Calculated properties

gaseous TeOF3, name: trifluorooxotellurium by ωB97M-V//ωB97X-D3(BJ) -> F 2p share of the orbital emptied by vertical ionization 38 %, O 2p share of the orbital emptied by vertical ionization 27 %, Te 5s share of the orbital emptied by vertical ionization 17 %, Te 5p share of the orbital emptied by vertical ionization 16 %, root-mean-square radius of the orbital emptied by vertical ionization 1.8 Å
gaseous ZnH(CF3), name: hydrido(trifluoromethyl)zinc by ωB97M-V//ωB97X-D3(BJ) -> F 2p share of the orbital emptied by vertical ionization 32 %, H 1s share of the orbital emptied by vertical ionization 28 %, C 2p share of the orbital emptied by vertical ionization 20 %, C 2s share of the orbital emptied by vertical ionization 13 %, share of the orbital emptied by vertical ionization that lies outside the free atoms' occupied shells 7 %, root-mean-square radius of the orbital emptied by vertical ionization 1.9 Å
gaseous CF3CHFCHF2, name: 1,1,1,2,3,3-hexafluoropropane by ωB97M-V//ωB97X-D3(BJ) -> F 2p share of the orbital emptied by vertical ionization 56 %, C 2p share of the orbital emptied by vertical ionization 30 %, H 1s share of the orbital emptied by vertical ionization 8 %, root-mean-square radius of the orbital emptied by vertical ionization 1.8 Å
gaseous CuF2, name: copper difluoride by ωB97M-V//ωB97X-D3(BJ) -> F 2p share of the orbital emptied by vertical ionization 76 %, Cu 3d share of the orbital emptied by vertical ionization 23 %, root-mean-square radius of the orbital emptied by vertical ionization 1.6 Å
gaseous CuHF, name: fluorohydridocopper by ωB97M-V//ωB97X-D3(BJ) -> F 2p share of the orbital emptied by vertical ionization 62 %, Cu 3d share of the orbital emptied by vertical ionization 37 %, root-mean-square radius of the orbital emptied by vertical ionization 1.1 Å
gaseous PtF5, name: platinum pentafluoride by ωB97M-V//ωB97X-D3(BJ) -> F 2p share of the orbital emptied by vertical ionization 58 %, Pt 5d share of the orbital emptied by vertical ionization 41 %, root-mean-square radius of the orbital emptied by vertical ionization 1.6 Å
gaseous c-C4F8O, name: octafluorotetrahydrofuran by ωB97M-V//ωB97X-D3(BJ) -> F 2p share of the orbital emptied by vertical ionization 50 %, C 2p share of the orbital emptied by vertical ionization 31 %, O 2p share of the orbital emptied by vertical ionization 11 %, share of the orbital emptied by vertical ionization that lies outside the free atoms' occupied shells 6 %, root-mean-square radius of the orbital emptied by vertical ionization 1.9 Å
gaseous Ga(CF3)3, name: tris(trifluoromethyl)gallium by ωB97M-V//ωB97X-D3(BJ) -> F 2p share of the orbital emptied by vertical ionization 43 %, C 2p share of the orbital emptied by vertical ionization 25 %, Ga 4p share of the orbital emptied by vertical ionization 15 %, C 2s share of the orbital emptied by vertical ionization 11 %, share of the orbital emptied by vertical ionization that lies outside the free atoms' occupied shells 6 %, root-mean-square radius of the orbital emptied by vertical ionization 2.1 Å
gaseous SeOF3, name: trifluorooxoselenium by ωB97M-V//ωB97X-D3(BJ) -> F 2p share of the orbital emptied by vertical ionization 48 %, Se 4s share of the orbital emptied by vertical ionization 20 %, Se 4p share of the orbital emptied by vertical ionization 16 %, O 2p share of the orbital emptied by vertical ionization 13 %, root-mean-square radius of the orbital emptied by vertical ionization 1.6 Å
gaseous TiF4(CO), name: carbonyltetrafluorotitanium by ωB97M-V//ωB97X-D3(BJ) -> F 2p share of the orbital emptied by vertical ionization 51 %, C 2s share of the orbital emptied by vertical ionization 28 %, C 2p share of the orbital emptied by vertical ionization 14 %, O 2p share of the orbital emptied by vertical ionization 4 %, root-mean-square radius of the orbital emptied by vertical ionization 1.8 Å
gaseous Si2F6, name: hexafluorodisilane by ωB97M-V//ωB97X-D3(BJ) -> F 2p share of the orbital emptied by vertical ionization 51 %, Si 3p share of the orbital emptied by vertical ionization 21 %, Si 3s share of the orbital emptied by vertical ionization 20 %, share of the orbital emptied by vertical ionization that lies outside the free atoms' occupied shells 8 %, root-mean-square radius of the orbital emptied by vertical ionization 1.8 Å
gaseous BHF2, name: difluoroborane by ωB97M-V//ωB97X-D3(BJ) -> F 2p share of the orbital emptied by vertical ionization 49 %, H 1s share of the orbital emptied by vertical ionization 35 %, B 2s share of the orbital emptied by vertical ionization 7 %, B 2p share of the orbital emptied by vertical ionization 6 %, root-mean-square radius of the orbital emptied by vertical ionization 1.4 Å
gaseous BeF2, name: beryllium difluoride by ωB97M-V//ωB97X-D3(BJ) -> F 2p share of the orbital emptied by vertical ionization 100 %, root-mean-square radius of the orbital emptied by vertical ionization 1.5 Å
gaseous Mo(CF3)F5, name: pentafluoro(trifluoromethyl)molybdenum by ωB97M-V//ωB97X-D3(BJ) -> F 2p share of the orbital emptied by vertical ionization 50 %, Mo 4d share of the orbital emptied by vertical ionization 22 %, C 2p share of the orbital emptied by vertical ionization 15 %, C 2s share of the orbital emptied by vertical ionization 6 %, share of the orbital emptied by vertical ionization that lies outside the free atoms' occupied shells 5 %, root-mean-square radius of the orbital emptied by vertical ionization 1.7 Å
gaseous N2F2, name: difluorodiazene by ωB97M-V//ωB97X-D3(BJ) -> F 2p share of the orbital emptied by vertical ionization 40 %, N 2p share of the orbital emptied by vertical ionization 35 %, N 2s share of the orbital emptied by vertical ionization 25 %, root-mean-square radius of the orbital emptied by vertical ionization 1.4 Å
gaseous c-C4HF7, name: heptafluorocyclobutane by ωB97M-V//ωB97X-D3(BJ) -> F 2p share of the orbital emptied by vertical ionization 52 %, C 2p share of the orbital emptied by vertical ionization 41 %, share of the orbital emptied by vertical ionization that lies outside the free atoms' occupied shells 7 %, root-mean-square radius of the orbital emptied by vertical ionization 1.8 Å
gaseous In(CF3)3, name: tris(trifluoromethyl)indium by ωB97M-V//ωB97X-D3(BJ) -> F 2p share of the orbital emptied by vertical ionization 40 %, C 2p share of the orbital emptied by vertical ionization 27 %, In 5p share of the orbital emptied by vertical ionization 15 %, C 2s share of the orbital emptied by vertical ionization 12 %, share of the orbital emptied by vertical ionization that lies outside the free atoms' occupied shells 5 %, root-mean-square radius of the orbital emptied by vertical ionization 2.2 Å
gaseous [TaF5]2, name: tantalum pentafluoride dimer by ωB97M-V//ωB97X-D3(BJ) -> F 2p share of the orbital emptied by vertical ionization 98 %, root-mean-square radius of the orbital emptied by vertical ionization 2.1 Å
gaseous SrF2, name: strontium difluoride by ωB97M-V//ωB97X-D3(BJ) -> F 2p share of the orbital emptied by vertical ionization 95 %, root-mean-square radius of the orbital emptied by vertical ionization 2.1 Å
gaseous BF3(NCMe), name: (acetonitrile)trifluoroboron by ωB97M-V//ωB97X-D3(BJ) -> F 2p share of the orbital emptied by vertical ionization 81 %, N 2p share of the orbital emptied by vertical ionization 9 %, C 2p share of the orbital emptied by vertical ionization 7 %, root-mean-square radius of the orbital emptied by vertical ionization 1.9 Å
gaseous BrF5, name: bromine pentafluoride by ωB97M-V//ωB97X-D3(BJ) -> F 2p share of the orbital emptied by vertical ionization 73 %, Br 4p share of the orbital emptied by vertical ionization 13 %, Br 4s share of the orbital emptied by vertical ionization 12 %, root-mean-square radius of the orbital emptied by vertical ionization 1.7 Å